DFT results

Experiment gives PbS (Fm-3m) a formation enthalpy of -100.4 kJ/mol (298 K). According to DFT (PBEsol), galena (PbS) (space group Fm$\bar{3}$m) has an energy of formation of -0.55 eV/atom. In experiments on InSe (ε and β), the band gap is 1.25 eV (298 K, direct, approximate). At the GW (G₀W₀@PBE) level, monoclinic InSe shows a computed band gap of 1.03 eV. In the lab, Sb2Se3 (Pnma) shows a formation enthalpy of -127.7 kJ/mol, or -0.2647 eV/atom (298 K). At the LAK level, Sb$_2$Se$_3$ (space group Pnnm) (remark: doubtful: it includes the strain energy of another functional's geometry) shows an energy of formation of -0.10 eV/atom. At the DFT (PBEsol) level, ordered Na$_{0.5}$Li$_{2.5}$As (space group P3m1) shows a shear modulus (Hill average) of 24.70 GPa, a Young's modulus (Hill average) of 59.27 GPa, an elastic constant C11 of 77.79 GPa, an elastic constant C12 of 18.05 GPa and an elastic constant C13 of 11.28 GPa. At the DFT (PBE) level, Ni$_3$Au$_2$Cd$_3$ (space group Pmmm) (ε$_{biax}$ = +0.8% in the (001) plane) shows a computed band gap of 0.00 eV. At the GFN1-xTB (tight binding) level, GeSi$_5$C$_6$ (space group P3m1) (ε$_{biax}$ = -1.5% in the (0001) plane) shows a lowest optical phonon at the zone centre (negative if imaginary) of 102.8 cm⁻¹. At the SCAN level, MnTaNbO$_6$ (space group P4$_2$nm) shows a largest spin moment on one atom of 4.415 μB. According to PBE+D3(BJ), MoSTe (space group P$\bar{3}$m1) (ε$_{biax}$ = +0.8% in the (0001) plane) (remark: doubtful: the gap is so narrow that the bands may be crossed or inverted) has a computed smallest direct gap of 1.341 eV. At the DFT (PBEsol) level, Fe$_2$Co$_3$ (space group I4/mmm) (remark: doubtful: it includes the strain energy of another functional's geometry) shows an energy of formation of 0.00 eV/atom. In experiments on GaN (P63mc), the band gap is 3.39 eV (2H, 300 K). According to RPBE, wurtzite GaN has a computed smallest direct gap of 1.627 eV. At the DFT (PBEsol) level, MoGeSi (space group I4mm) (ε$_{biax}$ = -3% in the (001) plane) shows a lattice constant a of 3.148 Å, a lattice constant c of 8.135 Å, a density of 8.100 g/cm³, a mean distance to the nearest neighbour of 2.584 Å, a shortest distance from Si to its first shell of neighbours of 2.567 Å and a longest distance from Si to its first shell of neighbours of 2.789 Å. According to DFT (PBEsol), La2Zr2O7 (space group Fd-3m) (-0.5% uniaxial strain along [111]) has an energy relative to the unstrained cell of 0.302 meV/atom and a uniaxial stress, positive in tension of -1.185 GPa.